[r2SCAN] Ge2La3Rh4 (space group C2/m): D(EF) = 0.48 per eV per atom
[r²SCAN shifted to the HSE06 gap] LaN3Pr2 (space group Immm): RI (long-wavelength limit) = 3.65, high-frequency dielectric constant = 13.3, n(589 nm) = 2.64, Δn (long-wavelength limit) = 0.021, birefringence Δn at 589 nm = 0.018, photon energy hν at the 1 per micron onset of direct absorption = 0.68 eV